Calculated properties

## adsorbate-free Co(0001), surface Co atom (bonded to 9 Co, and to Cl of the adsorbate; level with the adsorbate-free surface's top heavy atom; one of 3 alike) beside the adsorbed product of the step SiCl4 → SiCl3* + Cl*, θ = 1.19 nm⁻²
r2SCAN ΔSCF on r2SCAN+rVV10 geometries results
remark: its lab check passed, but had no case like this; its calibration, in a metal, may not carry over; the product may have lower forms; about the mean of a spin-split line
Co 2p3/2 BE (vs. E_F, one-point calibration to experiment): 778.23 eV